DFT results

LaFeSb2 (space group Pmma); r2SCAN meta-GGA; electrons per atom (filled shells, La 5d): 2.2; band centre from the Fermi level (filled shells, La 5d): -2.81 eV; electrons per atom (filled shells, La 4f): 0.2; band centre from the Fermi level (filled shells, La 4f): -1.79 eV; electrons per atom (filled shells, Fe 3d): 6.7; band centre from the Fermi level (filled shells, Fe 3d): -3.06 eV